formula	space group	theory	result	observed
Zn2Ag3In3	P-6m2	PET-MAD-S 1.6 (machine-learned potential)	G_Hill 15.02 GPa; aggregate Young's modulus Y (VRH) 41.66 GPa; elastic stiffness coefficient c11 68.01 GPa; elastic stiffness coefficient c12 51.67 GPa; elastic stiffness coefficient c13 53.55 GPa; elastic stiffness coefficient c33 119.3 GPa	-
EuTiO2S	P4/mmm	MACE-MPA-0 (machine-learned potential)	G_Hill 71.30 GPa; aggregate Young's modulus Y (VRH) 182.1 GPa; elastic stiffness coefficient c11 276.1 GPa; elastic stiffness coefficient c12 135.6 GPa; elastic stiffness coefficient c13 54.02 GPa; elastic stiffness coefficient c33 215.4 GPa	-
V4C3Si	P63/mmc	PET-MAD-S 1.6 (machine-learned potential)	G_Hill 149.4 GPa; aggregate Young's modulus Y (VRH) 364.4 GPa; elastic stiffness coefficient c11 398.9 GPa; elastic stiffness coefficient c12 113.8 GPa; elastic stiffness coefficient c13 127.2 GPa; elastic stiffness coefficient c33 415.5 GPa	-
antifluorite Li2Se	Fm-3m	PET-OMAD-S+D3(BJ) (machine-learned potential)	G_Hill 27.86 GPa; aggregate Young's modulus Y (VRH) 66.76 GPa; elastic stiffness coefficient c11 69.74 GPa; elastic stiffness coefficient c12 20.42 GPa; elastic stiffness coefficient c44 30.23 GPa; Poisson's ratio (Hill) 0.198	-
fcc Ag	-	GFN1-xTB (tight binding)	G_Hill 23.56 GPa; aggregate Young's modulus Y (VRH) 66.05 GPa; elastic stiffness coefficient c11 132.0 GPa; elastic stiffness coefficient c12 102.4 GPa; elastic stiffness coefficient c44 32.13 GPa	shear modulus 30.3 GPa (fcc), Young's modulus 80 GPa (fcc, 293 K), C11 120 GPa (fcc, single crystal, 298 K), C12 93 GPa (single crystal, 300 K), C44 46.1 GPa (fcc, 298 K)
intermetallic AgCo	P-6m2	MACE-MPA-0 (machine-learned potential)	G_Hill 47.20 GPa; aggregate Young's modulus Y (VRH) 126.8 GPa; elastic stiffness coefficient c11 240.3 GPa; elastic stiffness coefficient c12 145.4 GPa; elastic stiffness coefficient c13 67.63 GPa; elastic stiffness coefficient c33 197.4 GPa	-
Cd6Se5Te	P3m1	PBEsol	G_Hill 12.64 GPa; aggregate Young's modulus Y (VRH) 34.94 GPa; elastic stiffness coefficient c11 66.40 GPa; elastic stiffness coefficient c12 45.46 GPa; elastic stiffness coefficient c13 35.76 GPa; elastic stiffness coefficient c33 76.91 GPa	-
intermetallic Co5Al2Cu	P3m1	EAM (force field)	G_Hill 36.66 GPa; aggregate Young's modulus Y (VRH) 98.25 GPa; elastic stiffness coefficient c11 160.2 GPa; elastic stiffness coefficient c12 93.26 GPa; elastic stiffness coefficient c13 60.84 GPa; elastic stiffness coefficient c33 173.5 GPa	-